The reaction N-Si(SiCl3)(NH2)2* + NH3 → N-Si(NH2)3* + SiHCl3 (co-reactant's ligand exchange; following N-H* + Si2Cl6 → N-Si(SiCl3)Cl2* + HCl and then N-Si(SiCl3)Cl2* + NH3 → N-Si(SiCl3)Cl(NH2)* + HCl and then N-Si(SiCl3)Cl(NH2)* + NH3 → N-Si(SiCl3)(NH2)2* + HCl; the grafted Si is bonded to one NH of the surface; SiCl3 = trichlorosilyl) on (0001) face of β-Si3N4 bearing 6.0 NH2 and 6.0 NH per 100 Å² (simulation cell of area 1.50 nm²) was studied in transition-state theory on rev-vdW-DF2//r2SCAN+rVV10 (remark: r2SCAN+rVV10 missed its lab check on barriers), where its log10(kf/s⁻¹) at 300 °C starting from the adsorbed pre-reaction complex equals 5.5 and its log10(kf/s⁻¹) at 400 °C starting from the adsorbed pre-reaction complex equals 6.3.
The band of the Si-O stretch of OH bonded to Hf and Si (one mode per cell) at the reacting site after the step O-H* + HfBr4 → O-HfBr3* + HBr on α-cristobalite SiO2(101) with 4.9 single silanols per nm² (1.6 nm² cell) was studied in r2SCAN+rVV10 (remark: the product may have lower forms), where its mean bond length ⟨r⟩ of the stretching bonds equals 1.677 Å and its longitudinal interatomic force constant (Cartesian IFC) of the bond equals 18.4 eV/Å².